Computed values

K₂NaVO₈ [I-42m, tetragonal]
functional: r²SCAN
calculated bandgap energy: 1.41 eV